Computed values

1. AgCoRu₆ (space group P4/mmm), Ni_Co, site fraction 1/4: DFT-PBEsol density of states within about 0.4 eV of the Fermi energy 1.338 states/eV per atom
2. TiRu3P2 (space group Pmc21), neutral Ru vacancy (site 2 of 3), 24-atom cell: MS2 density of states within about 0.4 eV of the Fermi energy 0.546 states/eV per atom
3. Zn₂Ir₂B (space group P4/mbm), neutral Vac_Zn, 40 atoms/cell: HISS density of states within about 0.4 eV of the Fermi energy 0.257 states/eV per atom
4. WNb₂Zr₂C₅ (space group Cm): optB88-vdW density of states within about 0.4 eV of the Fermi energy 0.316 states/eV per atom
5. InAg₅Ca (space group I-4m2), neutral Vac_In, 28 atoms/cell: GAM density of states within about 0.4 eV of the Fermi energy 0.357 states/eV per atom
6. Sn₄ZnRh₂ (space group R-3m): hybrid DFT (HSE06) density of states within about 0.4 eV of the Fermi energy 0.345 states/eV per atom
7. Ni₄Ti₄Ge₃Si₅ (space group Pm), Pt_Ni (site 1 of 4), site fraction 1/8: hybrid DFT (HSE06) density of states within about 0.4 eV of the Fermi energy 0.399 states/eV per atom
8. Al₂InLa₉ (space group P4/mmm), Y_La (site 3 of 4), site fraction 1/18: vdW-DF-cx density of states within about 0.4 eV of the Fermi energy 1.249 states/eV per atom